Q: What does TPSS give for a sheet of SnPtSe2S2 (remark: doubtful: it includes the strain energy of another functional's geometry)?
A: The ΔE_mix vs. isostructural 2D SnPtS4 and 2D SnPtSe4 is 21.28 meV/atom.

Task: estimate the revPBE result for a two-dimensional structure of ordered SnPtSe1.5S2.5 (remark: doubtful: it includes the strain energy of another functional's geometry).
Answer: ΔE_mix vs. isostructural 2D SnPtS4 and 2D SnPtSe4 16.92 meV/atom